Compound; Space group; Method; Result
BaCaSn3; P42/mmc; r2SCAN; "hyperbolic bandwidth 0.00 eV; average interband ε₂ between 800 and 2500 nm 24"
PrNiSi2; Cmcm; r2SCAN; "free-carrier plasma frequency 4.55 eV; root-mean-square Fermi velocity 5.76 ×10⁵ m/s; interconnect figure of merit ρλ 14.8 ×10⁻¹⁶ Ω m²; minimum unscreened plasma frequency 3.52 eV; maximum plasma frequency 5.14 eV; resistivity–mean free path product along the best axis 12.1 ×10⁻¹⁶ Ω m²"
SnTeSe4; C2/m; r2SCAN+rVV10; "effective mass of holes in the b direction 0.32 m0; hole mass 8° off the bc-plane normal 0.76 m0; m* of holes at 8° from the c-axis 0.84 m0"
AuInTe2; Pbcn; r2SCAN+rVV10; "average atomic basin volume of gold from Bader analysis 30.1 Å^3; average atomic basin volume of indium from Bader analysis 23.2 Å^3; average atomic basin volume of tellurium from Bader analysis 37.1 Å^3"
K4Sm3BiS8; R-3m; r2SCAN+rVV10 shifted to the HSE06 gap; "ordinary index n_o at 589 nm (E ⊥ c) 2.47; refractive index for 589 nm light polarised parallel to the c-axis 2.28"
C2H6AlCl3Te; Pbcm; r2SCAN+rVV10 shifted to the HSE06 gap; "index of refraction along a at a wavelength of 589 nm 1.77; n_b(589 nm) 1.76; refractive index for 589 nm light polarised parallel to the c-axis 1.80"
ScAg3Zn8; P3m1; r2SCAN; "imaginary part of the dielectric constant due to interband transitions at 3 eV 17; imaginary part of the dielectric constant due to interband transitions at 5 eV 4.9"
Ba2Ge2Si; C2/m; r2SCAN; "reflectance (λ = 450 nm) 39 %; reflectance (λ = 550 nm) 38 %; reflectance (λ = 633 nm) 42 %; reflectance (λ = 650 nm) 43 %"